Simulation summary

Calculations on C6H12N3OP in R3m, rhombohedral (at a pressure of 2 GPa) with HSE06+D3 yield a computed band gap Eg of 5.5 eV.

With HSEsol, we obtain for BeZn6Te7 in R3, rhombohedral a computed Eg (direct) of 2.535 eV.

With DFT (LDA), we obtain for AgH4C2N3Te2 in P21/c a me* of 1.41 m_0.

With DFT-PBEsol, we obtain for ilmenite CdSnO3 (ε_[1-100] = +2.4%, uniaxial) a strain energy of 3.771 meV/atom and a stress along the uniaxial loading direction (positive for tension) of 3.888 GPa.

Calculations on MgCdS2 in P3m1, trigonal (under biaxial strain of +1% in the (10-10) plane) with MS1 yield a hole conductivity effective mass (directional harmonic mean) of 0.605 m_0, a strain energy of 1.107 meV/atom and an average in-plane stress (tensile positive) of 0.873 GPa.

Calculations on Mn5Fe2Co3 in P4/mmm with MEAM (force field) yield a volume per atom of 12 Å³ per atom.

Calculations on MgSnN2O8 in C2/m with DFT-HSE06 yield a computed band gap Eg of 4.0 eV.

Calculations on In2GaSb3 in C2/m, monoclinic with DFT-r2SCAN (remark: doubtful: it relaxed to a cell whose proportions differ from the given one's by over 8%) yield an average DOS within approximately ±0.4 eV of the Fermi level of 0.344 states/eV per atom.

With r²SCAN+D3(BJ), we obtain for Se in C222_1, orthorhombic (ε_[010] = -2%, uniaxial) (remark: doubtful: it relaxed to a cell whose proportions differ from the given one's by over 8%) a hole conductivity effective mass (directional harmonic mean) of 0.826 m_0, a strain energy of 0.456 meV/atom and a stress along the uniaxial loading direction (positive for tension) of -0.145 GPa. Experimentally, unstrained Se (trigonal, P3121) has a hole mass of 1.4 m_e (density-of-states).

Calculations on Sr4Sn3Si in Pmm2, orthorhombic with DFT-PBEsol yield a volume per atom of 32 Å³ per atom.

With WC, we obtain for RuInF6 in R-3m, rhombohedral (remark: not the ground state) a net spin moment of 0.4 Bohr magnetons per atom.

With DFT-PBEsol, we obtain for Cs2LiRhF6 in P-3m1, trigonal (ε_[11-20] = -1%, uniaxial) a volume per atom of 17 Å³ per atom.

With DFT-PBEsol, we obtain for Pb4S3Te in C2/m, monoclinic (ε_[100] = +1.5%, uniaxial) (remark: doubtful: the gap is so narrow that the bands may be inverted) a hole conductivity effective mass (directional harmonic mean) of 0.121 m_0.

Calculations on Zr3In2Ga in P4/mmm, tetragonal with DFT-r2SCAN yield an average DOS within approximately ±0.2 eV of the Fermi level of 0.590 states/eV per atom.

Calculations on Sr3CaO4 in Cmmm, orthorhombic with DFT-PBEsol (remark: without LO-TO splitting) yield an ω_max(Γ) of 455 1/cm.

Calculations on Sc6Bi4SeS in C2 with DFT-r2SCAN yield a formation energy from the elements of -1.2 eV per atom.

Calculations on VNb2CN2 in P-3m1, trigonal with DFT (LDA) yield an average DOS within approximately ±0.2 eV of the Fermi level of 0.599 states/eV per atom.

Calculations on CsBrCl2 in P6_3/mmc, hexagonal (+3% biaxial (0001) strain at constant perpendicular cell length) with DFT-HSE06 yield a computed Eg (direct) of 4.002 eV.

Calculations on Sr2Cu3O5 in Cmmm, orthorhombic (ε_[100] = +0.8%, uniaxial) with SevenNet-0 (machine-learned potential) yield a strain energy of 0.436 meV/atom and a stress along the uniaxial loading direction (positive for tension) of 1.281 GPa.

With DFT-r2SCAN, we obtain for PbTi2SnO6 in Fm-3m, cubic (remark: doubtful) a me* of 0.71 m_0.

Calculations on Sc3TiPd4 in I4/mmm, tetragonal (under biaxial strain of -2% in the (001) plane) with DFT-r2SCAN yield an average DOS within approximately ±0.2 eV of the Fermi level of 0.860 states/eV per atom, a strain energy of 6.326 meV/atom and an average in-plane stress (tensile positive) of -2.446 GPa.

With LAK, we obtain for MgTiCdGa in Pmmm, orthorhombic (-1.5% biaxial (010) strain at constant perpendicular cell length) a reflectance at 589 nm of 47.62 %, a real part of the complex refractive index at 589 nm of 3.294, a k (589 nm) of 2.592, a real part of the complex refractive index at 193 nm of 0.883 and a k (193 nm) of 2.635.

With DFT-r2SCAN, we obtain for Ba2ZnAl in Imm2, orthorhombic a density ρ of 4.665 g/cm3 and a mean distance to the closest neighbouring atom of 3.045 angstrom.

With DFT-HSE06, we obtain for PbSnSeTe in P2/m, monoclinic a computed band gap Eg of 0.0 eV.

With DFT-r2SCAN, we obtain for CrAg2 in I4/mmm, tetragonal a net spin moment of 0.0 Bohr magnetons per atom.

Calculations on BaCaMg4Bi4 in Cmmm, orthorhombic with DFT-HSE06 yield a volume per atom of 31 Å³ per atom.

Calculations on Ge4SiC3 in P-6m2 with r²SCAN+rVV10 yield a cell parameter a of 3.444 angstrom, a unit cell dimension c of 14.26 angstrom, a density ρ of 4.020 g/cm3 and a mean distance to the closest neighbouring atom of 1.989 angstrom.

Calculations on tetragonal tungsten bronze K3Li2Nb5O15 in P4/mbm, tetragonal (+3% biaxial (110) strain at constant perpendicular cell length) with DFT-PBEsol yield a hole conductivity effective mass (directional harmonic mean) of 2.026 m_0, a strain energy of 28.03 meV/atom and an average in-plane stress (tensile positive) of 10.99 GPa.

Calculations on YH3 in Pmmn with DFT-HSE06 yield a computed band gap Eg of 1.6 eV. Experimentally, YH3 (hexagonal, P-3c1) has a band gap of 2.6 eV.

With DFT-PBEsol, we obtain for In2Si2O7 in P2_1/m, monoclinic (remark: doubtful) a hole conductivity effective mass (directional harmonic mean) of 3.770 m_0.

With optB88-vdW, we obtain for B1 SrO a ΘD (elastic) of 452.6 K. As measured, SrO (Fm-3m) has a Debye temperature of 438.5 K (rock salt, 296 K, from elastic constants, Hill average of single-crystal elastic constants, ultrasonic pulse).

Calculations on SrMnTeO6 in P312 with DFT-HSE06 yield a net spin moment of 0.3 Bohr magnetons per atom.